[PET-OMat-S (machine-learned potential)] ordered Hg₀.₇₅Cd₀.₂₅Se₀.₅Te₀.₅ in R3m, No. 160: C44 = 12.08 GPa, isotropic Poisson ratio (VRH) = 0.331, polycrystalline longitudinal sound velocity = 2.812 km s⁻¹, v_t (polycrystal) = 1.413 km s⁻¹, Debye temperature from elastic constants = 146.1 K
[Stillinger-Weber (force field)] ordered Cd₀.₂Hg₀.₂Zn₀.₆Te in R3m, No. 160: C44 = 15.98 GPa, isotropic Poisson ratio (VRH) = 0.326, polycrystalline longitudinal sound velocity = 3.461 km s⁻¹, v_t (polycrystal) = 1.758 km s⁻¹, Debye temperature from elastic constants = 187.9 K
[r2SCAN+D3(BJ)] SnP in P-3m1: C44 = 25.72 GPa, isotropic Poisson ratio (VRH) = 0.208
[PET-OMat-S (machine-learned potential)] ReNi5Al in P4/mmm: C44 = 98.49 GPa, highest Γ-point phonon frequency of the simulation cell = 398.3 1/cm, isotropic Poisson ratio (VRH) = 0.331, polycrystalline longitudinal sound velocity = 5.186 km s⁻¹, v_t (polycrystal) = 2.604 km s⁻¹, Debye temperature from elastic constants = 374.5 K
[PET-OMAD-S (machine-learned potential)] ZnPbTe₂ in P4/mmm, No. 123: C44 = 12.62 GPa, isotropic Poisson ratio (VRH) = 0.306, polycrystalline longitudinal sound velocity = 3.118 km s⁻¹, v_t (polycrystal) = 1.650 km s⁻¹, Debye temperature from elastic constants = 179.5 K
[MACE-MPA-0 (machine-learned potential)] CrRh₂Ni₉ in P4/mmm, No. 123: C44 = 126.7 GPa, isotropic Poisson ratio (VRH) = 0.305, polycrystalline longitudinal sound velocity = 6.022 km s⁻¹, v_t (polycrystal) = 3.192 km s⁻¹, Debye temperature from elastic constants = 467.9 K
[PET-OMat-S (machine-learned potential)] HfMoSiC3 in P3m1: C44 = 49.50 GPa, isotropic Poisson ratio (VRH) = 0.360, polycrystalline longitudinal sound velocity = 5.936 km s⁻¹, v_t (polycrystal) = 2.778 km s⁻¹, Debye temperature from elastic constants = 394.8 K
[PBEsol] Pd3Cd in Pm-3m: C44 = 70.47 GPa, isotropic Poisson ratio (VRH) = 0.382, polycrystalline longitudinal sound velocity = 4.424 km s⁻¹, v_t (polycrystal) = 1.936 km s⁻¹, Debye temperature from elastic constants = 261.1 K